Simulation summary

According to r2SCAN, Sc₂Pd₉Ag (P4/mmm, no. 123) has a R(450 nm) of 64 %, a R(550 nm) of 57 %, a R(633 nm) of 48 % and a R(650 nm) of 47 %.
At the r2SCAN level, BaAuAl3 (Cmcm) shows a DOS at EF of 0.36 per eV per atom.
According to r2SCAN, AgSe₃ (I4/mmm, no. 139) has a formation energy of 0.04 eV per atom.
According to r2SCAN, FeCu₃Zn₄ (P4/mmm, no. 123) has a volume per atom of 12.5 A^3/atom.
At the r2SCAN level, Co₂Pd₂AsP (P4mm, no. 99) shows an As 4p PDOS per atom integrated over occupied states of 3.6, a centre of gravity of the occupied As 4p states with respect to the Fermi energy of -5.37 eV, a P 3p PDOS per atom integrated over occupied states of 3.5 and a centre of gravity of the occupied P 3p states with respect to the Fermi energy of -5.85 eV.
At the r2SCAN level, Mg2Ag2Au3 (C2/m) shows a CIELAB lightness L* of 90, a CIELAB a* (+ red, − green) of 2, a CIELAB b* (+ yellow, − blue) of 10 and a chroma C* of 11.
According to r²SCAN+rVV10, Cs₂AuTaS₄ (Fddd, no. 70) has a closest Ta–S contact distance of 2.30 angstrom, a closest Au–S contact distance of 2.51 angstrom and a closest Cs–S contact distance of 3.51 angstrom.
At the r²SCAN+rVV10 level, C₁₅H₂₁Br₃ (R3, no. 146) shows a principal EFG component Vzz at the Br site of 68.4 ×10²¹ V/m², a Br-site field-gradient asymmetry parameter of 0.03, a size of the Br NMR quadrupolar coupling CQ of 510 MHz and a highest pure quadrupole resonance frequency of bromine of 255 MHz.
According to r²SCAN+rVV10, Rb₅PdO₂I (P4/mmm, no. 123) has a theoretical minimum direct band gap with spin-orbit coupling of 0.52 eV.
At the r²SCAN+rVV10 level, Cs₃Ba₂NpSe₆ (C2/m, no. 12) shows a centre of gravity of the occupied Np 5f states with respect to the top of the valence band of -0.91 eV, a Se 4p PDOS per atom integrated over occupied states of 5.0 and a centre of gravity of the occupied Se 4p states with respect to the top of the valence band of -1.25 eV.
At the r²SCAN+rVV10 level, K₂Ge₃Br₈ (C2/m, no. 12) shows a closest Ge–Br contact distance of 2.69 angstrom and a closest K–Br contact distance of 3.22 angstrom.
According to r²SCAN+rVV10, K3Li3MgBr8 (R-3m) has a K 3p PDOS per atom integrated over occupied states of 6.0, a centre of gravity of the occupied K 3p states with respect to the top of the valence band of -11.86 eV, a Br 4p PDOS per atom integrated over occupied states of 5.7 and a centre of gravity of the occupied Br 4p states with respect to the top of the valence band of -1.04 eV.